When Au2CuSn3 [R-3c] (at 4.5 GPa) is calculated with PBEsol, the volume strain ε<sub>V</sub> is -4.275 %.
When BaSrOSe [P4/mmm, tetragonal] (at a pressure of 6 GPa) is calculated with PBE, the volume strain ε<sub>V</sub> is -9.637 %.
When AgLiSb<sub>2</sub>F<sub>12</sub> [R-3m, rhombohedral] (at a pressure of 7.5 GPa) is calculated with PBEsol, the volume strain ε<sub>V</sub> is -13.64 %.
We ran PBE on Pb<sub>5</sub>STe<sub>4</sub> [I4/mmm, tetragonal] (at a pressure of 0.5 GPa) and found that its volume strain ε<sub>V</sub> is -1.219 %.
We ran PBEsol on MgTa2O6 [P42/mnm] (at 12 GPa) and found that its volume strain ε<sub>V</sub> is -5.439 %.
We ran PBE+D3(BJ) on LiInPCl [R3m, rhombohedral] (at a pressure of 8 GPa) and found that its volume strain ε<sub>V</sub> is -19.57 %.
We ran PBE+D3(BJ) on InGa<sub>3</sub>TeSe<sub>3</sub> [P3m1, trigonal] (at a pressure of 1.5 GPa) and found that its volume strain ε<sub>V</sub> is -4.523 %.
When SbBP<sub>2</sub> [P3m1, trigonal] (at a pressure of 3 GPa) is calculated with rev-vdW-DF2, the volume strain ε<sub>V</sub> is -8.348 %.
When dihafnium sulfide (Hf<sub>2</sub>S) [P6<sub>3</sub>/mmc, hexagonal] (at a pressure of 8 GPa) is calculated with PBE, the volume strain ε<sub>V</sub> is -5.265 %.
We ran PBEsol on dicalcium germanide (Ca<sub>2</sub>Ge) [P6<sub>3</sub>/mmc, hexagonal] (at a pressure of 4 GPa) and found that its volume strain ε<sub>V</sub> is -8.181 %.
We ran PBEsol on Bi3As5 [R3m] (at 1 GPa) and found that its volume strain ε<sub>V</sub> is -1.960 %.
When Li<sub>2</sub>TaSbO<sub>6</sub> [R3, rhombohedral] (at a pressure of 3 GPa) is calculated with PBE, the volume strain ε<sub>V</sub> is -2.075 %.